Computed values

Crystal; Symmetry; Theory; Result
AgCu2SbTe4; No. 82; HSE06; "density 6.03 g/cc; ΔE vs. competing phases 18 meV per atom"
NiTiTeO6; No. 163; r²SCAN+U; "density 5.56 g/cc; ΔE vs. competing phases 56 meV per atom"
Li3CrV4O8; C2/m; r²SCAN+U; "density 4.63 g/cc; ΔE vs. competing phases 15 meV per atom"
Ta3NbC; No. 12; r2SCAN; "density 13.77 g/cc; ΔE vs. competing phases 90 meV per atom; cohesion energy 7.91 eV per atom; N(EF) 0.59 per eV per atom"